DFT (PBEsol) run on N4TiZr3 (space group R-3m, rhombohedral), -1% equibiaxial strain in (0001) finished: lattice constant a = 3.133 Å, lattice constant c = 31.21 Å, density = 7.088 g/cm³, mean distance to the nearest neighbour = 2.216 Å, shortest distance from Zr to its first shell of neighbours = 2.252 Å, longest distance from Zr to its first shell of neighbours = 2.257 Å